[HISS] Ge dangling bond (backed by two Ge and one Si) with added OH near the interface of SiO2 on relaxed Si0.25Ge0.75(001), z = 0.5 Å into Si0.25Ge0.75, with z = 0 at interface 2 (remark: one site in one model; one charge is only metastable; a lower structure may be missing; the passivant doesn't stay bonded at the defect; the defect moves or rebonds away from this site; its rebonding leaves an atom further out short of a bond; its depth differs with its charge; the same calculation in HSE06 missed its lab check): Fermi level position above the Si0.25Ge0.75 VBM where the stable charge state changes between 0 and -1 = 1.65 eV